Q: What does r²SCAN give for an O atom (bonded to 4 In; 3.68 Å from the defect) at interstitial H (charge -1; as H on metal; nearest metals Zn at 1.6 Å, Zn at 1.7 Å, Ga at 2.7 Å, In at 2.9 Å and In at 3.3 Å) in a-InGaZnO₄ (cooling rate 3 K/ps) (remark: not checked against measurements; a learned potential made the glass; usually not the lowest form at this charge; without the cell's charged background, about 0.2 eV higher per unit of positive charge; with the core hole its sign may differ)?
A: The initial-state O 1s binding-energy shift (relative to its element's mean in the defect-free film) is -0.04 eV and the initial-state O 1s binding-energy shift (relative to the same atom without the defect) is -0.06 eV.

Q: What does r²SCAN give for an O atom (neighbours Zn at 2.06 Å (which has 5 O), In at 2.15 Å (5 O), In at 2.24 Å (6 O), In at 2.40 Å (5 O); 3.84 Å from the defect) at an O vacancy (charge 0; the missing O was bonded to 4 In; nearest metals In at 1.8 Å, In at 2.0 Å, In at 2.8 Å, In at 2.8 Å and In at 3.7 Å) in amorphous In-Zn oxide (In:Zn = 5:1) (remark: not checked against measurements; a learned potential made the glass; the structure isn't a minimum in HSE06; it may ionize in a larger cell; includes a lasting rearrangement of the glass; with the core hole its sign may differ)?
A: The initial-state O 1s binding-energy shift (relative to its element's mean in the defect-free film) is 0.04 eV and the initial-state O 1s binding-energy shift (relative to the same atom without the defect) is -0.51 eV.

Q: What does r²SCAN give for an O atom (bonded to 2 In and 2 Zn; 3.47 Å from the defect) at interstitial H (charge -1; as H on metal; nearest metals In at 1.9 Å, In at 1.9 Å, In at 3.1 Å, Zn at 3.1 Å and Zn at 3.2 Å) in indium zinc oxide (amorphous, 1 In per 2 Zn) (remark: not checked against measurements; a learned potential made the glass; usually not the lowest form at this charge; without the cell's charged background, about 0.2 eV higher per unit of positive charge; with the core hole its sign may differ)?
A: The initial-state O 1s binding-energy shift (relative to its element's mean in the defect-free film) is 0.27 eV and the initial-state O 1s binding-energy shift (relative to the same atom without the defect) is 0.13 eV.

Task: estimate the r²SCAN result for an O atom (bonded to 1 Ga and 3 Zn; 2.82 Å from the defect) at an O vacancy (charge 0; the missing O was bonded to 4 Zn; nearest metals Zn at 1.5 Å, Zn at 1.6 Å, Zn at 2.3 Å, Zn at 2.4 Å and Zn at 3.6 Å) in gallium zinc oxide (amorphous, 1 Ga per 5 Zn) (remark: not checked against measurements; a learned potential made the glass; with the core hole its sign may differ).
Answer: initial-state O 1s binding-energy shift (relative to its element's mean in the defect-free film) 0.43 eV and initial-state O 1s binding-energy shift (relative to the same atom without the defect) -0.11 eV

Task: estimate the r²SCAN result for an O atom (bonded to 2 Ga and 1 Zn; 3.83 Å from the defect) at an O vacancy holding two H (charge 0; as two H on metals; the missing O was bonded to 2 In and 2 Zn; nearest metals Zn at 2.1 Å, Zn at 2.2 Å, In at 2.2 Å, In at 2.5 Å and Zn at 3.5 Å) in amorphous In-Ga-Zn oxide (In:Ga:Zn = 1:1:2) (remark: not checked against measurements; a learned potential made the glass; with the core hole its sign may differ).
Answer: initial-state O 1s binding-energy shift (relative to its element's mean in the defect-free film) 0.34 eV and initial-state O 1s binding-energy shift (relative to the same atom without the defect) 0.14 eV

Task: estimate the r²SCAN result for an O atom (neighbours Ga at 1.80 Å (which has 4 O), Ga at 1.85 Å (4 O), Zn at 2.00 Å (4 O); 3.36 Å from the defect) at an O vacancy (charge +2; the missing O was bonded to 2 Ga and 1 Zn; nearest metals Zn at 2.6 Å, Ga at 2.9 Å, Ga at 3.0 Å, Ga at 3.1 Å and Ga at 3.2 Å) in gallium zinc oxide (amorphous, 2 Ga per 1 Zn) (remark: not checked against measurements; a learned potential made the glass; without the cell's charged background, about 0.2 eV higher per unit of positive charge; with the core hole its sign may differ).
Answer: initial-state O 1s binding-energy shift (relative to its element's mean in the defect-free film) 0.08 eV and initial-state O 1s binding-energy shift (relative to the same atom without the defect) 0.62 eV

Task: estimate the r²SCAN result for an O atom (of a hydroxyl; neighbours Zn at 2.01 Å (which has 4 O), In at 2.13 Å (6 O), In at 2.63 Å (5 O); H at 0.973 Å; 0.97 Å from the defect) at interstitial H (charge -1; as a hydroxyl; nearest metals In at 2.5 Å, Zn at 2.7 Å, In at 2.7 Å, In at 2.8 Å and In at 3.1 Å) in amorphous indium gallium zinc oxide with an atomic ratio of In:Ga:Zn = 3:1:1 (remark: not checked against measurements; a learned potential made the glass; it may ionize in a larger cell; metals trap two of the electrons, and in HSE06 such forms are almost never as stable as charge +1; includes a lasting rearrangement of the glass; without the cell's charged background, about 0.2 eV higher per unit of positive charge; with the core hole its sign may differ).
Answer: initial-state O 1s binding-energy shift (relative to its element's mean in the defect-free film) 0.26 eV and initial-state O 1s binding-energy shift (relative to the same atom without the defect) 0.23 eV

Task: estimate the r²SCAN result for an O atom (bonded to 1 Ga and 2 Zn; 3.06 Å from the defect) at an O vacancy holding one H (charge -1; as H on metal; the missing O was bonded to 4 Zn; nearest metals Zn at 1.5 Å, Zn at 1.7 Å, In at 2.1 Å, Zn at 2.7 Å and Zn at 3.3 Å) in amorphous indium gallium zinc oxide with an atomic ratio of In:Ga:Zn = 1:1:4 (remark: not checked against measurements; a learned potential made the glass; it may ionize in a larger cell; metals trap two of the electrons, and in HSE06 such forms are almost never as stable as charge +1; without the cell's charged background, about 0.2 eV higher per unit of positive charge; with the core hole its sign may differ).
Answer: initial-state O 1s binding-energy shift (relative to its element's mean in the defect-free film) -0.12 eV and initial-state O 1s binding-energy shift (relative to the same atom without the defect) 0.01 eV

Q: What does r²SCAN give for an O atom (bonded to 1 Ga and 3 Zn; 3.88 Å from the defect) at interstitial H (charge -1; as H on metal; nearest metals Zn at 1.6 Å, Zn at 1.9 Å, Ga at 2.2 Å, Ga at 3.0 Å and Ga at 3.1 Å) in gallium zinc oxide (amorphous, 1 Ga per 1 Zn) (remark: not checked against measurements; a learned potential made the glass; usually not the lowest form at this charge; without the cell's charged background, about 0.2 eV higher per unit of positive charge; with the core hole its sign may differ)?
A: The initial-state O 1s binding-energy shift (relative to its element's mean in the defect-free film) is -0.10 eV and the initial-state O 1s binding-energy shift (relative to the same atom without the defect) is -0.16 eV.

Task: estimate the r²SCAN result for an O atom (bonded to 3 In; 3.42 Å from the defect) at an O vacancy (charge 0; the missing O was bonded to 1 In and 2 Ga; nearest metals Ga at 1.6 Å, Ga at 1.9 Å, In at 2.0 Å, Ga at 3.2 Å and In at 3.2 Å) in indium gallium oxide (amorphous, 3 In per 1 Ga) (remark: not checked against measurements; a learned potential made the glass; with the core hole its sign may differ).
Answer: initial-state O 1s binding-energy shift (relative to its element's mean in the defect-free film) -0.62 eV and initial-state O 1s binding-energy shift (relative to the same atom without the defect) -0.14 eV

Task: estimate the r²SCAN result for an O atom (bonded to 2 In and 1 Ga; 3.35 Å from the defect) at an O vacancy (charge 0; the missing O was bonded to 1 In and 3 Zn; nearest metals In at 1.7 Å, Zn at 2.0 Å, Zn at 2.3 Å, Zn at 2.5 Å and Zn at 3.4 Å) in amorphous In-Ga-Zn oxide (In:Ga:Zn = 3:1:2) (remark: not checked against measurements; a learned potential made the glass; it may ionize in a larger cell; with the core hole its sign may differ).
Answer: initial-state O 1s binding-energy shift (relative to its element's mean in the defect-free film) -0.06 eV and initial-state O 1s binding-energy shift (relative to the same atom without the defect) -0.10 eV

Q: What does r²SCAN give for an O atom (bonded to 3 In and 1 Zn; 3.40 Å from the defect) at interstitial H (charge +1; as a hydroxyl; nearest metals In at 2.5 Å, In at 2.7 Å, Zn at 2.8 Å, In at 2.9 Å and In at 3.0 Å) in amorphous indium gallium zinc oxide with an atomic ratio of In:Ga:Zn = 5:1:3 (remark: not checked against measurements; a learned potential made the glass; without the cell's charged background, about 0.2 eV higher per unit of positive charge; with the core hole its sign may differ)?
A: The initial-state O 1s binding-energy shift (relative to its element's mean in the defect-free film) is 0.23 eV and the initial-state O 1s binding-energy shift (relative to the same atom without the defect) is 0.16 eV.

Q: What does r²SCAN give for an O atom (bonded to 1 In, 1 Ga and 1 Zn; to 1 In, 1 Ga and 2 Zn without the defect; 2.93 Å from the defect) at an O vacancy holding one H (charge +1; as H on metal; the missing O was bonded to 3 Ga; nearest metals Ga at 1.8 Å, Ga at 2.0 Å, Ga at 2.1 Å, Ga at 2.8 Å and Ga at 3.4 Å) in amorphous indium gallium zinc oxide with an atomic ratio of In:Ga:Zn = 1:4:1 (remark: not checked against measurements; a learned potential made the glass; without the cell's charged background, about 0.2 eV higher per unit of positive charge; with the core hole its sign may differ)?
A: The initial-state O 1s binding-energy shift (relative to its element's mean in the defect-free film) is -0.68 eV and the initial-state O 1s binding-energy shift (relative to the same atom without the defect) is -0.53 eV.

Task: estimate the r²SCAN result for an O atom (neighbours Ga at 1.86 Å (which has 4 O), Ga at 1.88 Å (5 O), Zn at 2.04 Å (5 O), Ga at 2.31 Å (5 O)) in amorphous indium gallium zinc oxide with an atomic ratio of In:Ga:Zn = 4:2:3 (melt-quench model no. 6, without defects) (remark: not checked against measurements; a learned potential made the glass).
Answer: initial-state O 1s binding-energy shift (relative to its element's mean in the defect-free film) 0.23 eV

Q: What does r²SCAN give for an O atom (bonded to 1 In and 3 Zn; 2.80 Å from the defect) at interstitial H (charge +1; as a hydroxyl; nearest metals Zn at 2.5 Å, Zn at 2.5 Å, Zn at 2.6 Å, Zn at 2.6 Å and Zn at 2.6 Å) in indium zinc oxide (amorphous, 1 In per 3 Zn) (remark: not checked against measurements; a learned potential made the glass; includes a lasting rearrangement of the glass; without the cell's charged background, about 0.2 eV higher per unit of positive charge; with the core hole its sign may differ)?
A: The initial-state O 1s binding-energy shift (relative to its element's mean in the defect-free film) is 0.02 eV and the initial-state O 1s binding-energy shift (relative to the same atom without the defect) is 0.24 eV.

Q: What does r²SCAN give for an O atom (bonded to 2 In and 1 Ga; 3.19 Å from the defect) at an O vacancy holding one H (charge -1; as H on metal; the missing O was bonded to 2 In and 1 Ga; nearest metals In at 1.4 Å, In at 1.9 Å, Ga at 2.2 Å, In at 3.4 Å and In at 3.4 Å) in indium gallium oxide (amorphous, 2 In per 1 Ga) (remark: not checked against measurements; a learned potential made the glass; metals trap two of the electrons, and in HSE06 such forms are almost never as stable as charge +1; without the cell's charged background, about 0.2 eV higher per unit of positive charge; with the core hole its sign may differ)?
A: The initial-state O 1s binding-energy shift (relative to its element's mean in the defect-free film) is 0.29 eV and the initial-state O 1s binding-energy shift (relative to the same atom without the defect) is -0.03 eV.

Task: estimate the r²SCAN result for an O atom (bonded to 2 In and 1 Ga; 2.34 Å from the defect) at interstitial H (charge -1; as H on metal; nearest metals In at 1.8 Å, Ga at 2.1 Å, In at 2.3 Å, Ga at 3.3 Å and In at 3.4 Å) in indium gallium oxide (amorphous, 1 In per 1 Ga) (remark: not checked against measurements; a learned potential made the glass; usually not the lowest form at this charge; without the cell's charged background, about 0.2 eV higher per unit of positive charge; with the core hole its sign may differ).
Answer: initial-state O 1s binding-energy shift (relative to its element's mean in the defect-free film) 0.22 eV and initial-state O 1s binding-energy shift (relative to the same atom without the defect) -0.33 eV

Q: What does r²SCAN give for an O atom (bonded to 1 In and 2 Zn; 3.98 Å from the defect) at interstitial H (charge +1; as a hydroxyl; nearest metals In at 2.6 Å, Ga at 2.6 Å, In at 2.7 Å, Ga at 2.8 Å and In at 2.8 Å) in amorphous indium gallium zinc oxide with an atomic ratio of In:Ga:Zn = 2:1:1 (remark: not checked against measurements; a learned potential made the glass; without the cell's charged background, about 0.2 eV higher per unit of positive charge; with the core hole its sign may differ)?
A: The initial-state O 1s binding-energy shift (relative to its element's mean in the defect-free film) is -0.46 eV and the initial-state O 1s binding-energy shift (relative to the same atom without the defect) is 0.04 eV.

Task: estimate the r²SCAN result for an O atom (bonded to 3 In; 3.36 Å from the defect) at interstitial H (charge +1; as a hydroxyl; nearest metals In at 2.3 Å, In at 2.6 Å, In at 2.7 Å, In at 2.7 Å and Ga at 3.0 Å) in amorphous indium gallium zinc oxide with an atomic ratio of In:Ga:Zn = 2:2:1 (remark: not checked against measurements; a learned potential made the glass; includes a lasting rearrangement of the glass; without the cell's charged background, about 0.2 eV higher per unit of positive charge; with the core hole its sign may differ).
Answer: initial-state O 1s binding-energy shift (relative to its element's mean in the defect-free film) -0.15 eV and initial-state O 1s binding-energy shift (relative to the same atom without the defect) 0.29 eV